Computed values

ZrTiSe4, sheet by DFT (r2SCAN) -> CBM depth below vacuum 5.47 eV
GeSiN2O (space group P2_1), (1 0 0) surface, 14.4-Å-thick slab by PBE+D3(BJ) -> CBM depth below vacuum 3.75 eV